{"compound": "AlNbO4", "space_group": "I41/a", "system": "at 5 GPa", "method": "r²SCAN", "lattice constant a [angstrom]": 4.732, "c-axis length [angstrom]": 10.12, "crystal density [g/cm³]": 5.392, "average nearest-neighbour interatomic distance [angstrom]": 1.807, "⟨dNN⟩ (Al site, 8-fold coordination) [angstrom]": 2.193}
{"compound": "Ni2Co4Rh", "space_group": "R3m", "system": "-1.5% (0001) biaxial strain", "method": "PBE", "lattice constant a [angstrom]": 2.510, "c-axis length [angstrom]": 43.51, "crystal density [g/cm³]": 9.570, "average nearest-neighbour interatomic distance [angstrom]": 2.485, "shortest bond length from Rh to its first coordination sphere [angstrom]": 2.510, "maximum distance from Rh to its first-shell neighbors [angstrom]": 2.636}
{"compound": "AlGa2ScO6", "space_group": "R3", "system": "+3% (0001) biaxial strain", "method": "PBE", "lattice constant a [angstrom]": 5.224, "c-axis length [angstrom]": 13.43, "crystal density [g/cm³]": 4.824, "average nearest-neighbour interatomic distance [angstrom]": 1.972, "shortest bond length from Ga to its first coordination sphere [angstrom]": 1.991, "maximum distance from Ga to its first-shell neighbors [angstrom]": 2.159}
{"compound": "hexagonal pentamolybdenum trisilicide", "system": "-3% strain applied along the [0001] axis", "method": "r²SCAN", "lattice constant a [angstrom]": 7.331, "c-axis length [angstrom]": 4.892, "crystal density [g/cm³]": 8.226, "average nearest-neighbour interatomic distance [angstrom]": 2.505, "shortest bond length from Mo to its first coordination sphere [angstrom]": 2.446, "maximum distance from Mo to its first-shell neighbors [angstrom]": 3.088, "measured": "unstrained Mo5Si3 (D8_8, P63/mcm): a = 7.27, c = 4.992 Å; unstrained Mo5Si3 (hexagonal, P63/mcm): density 8.17 g/cm³ (stabilized by carbon)"}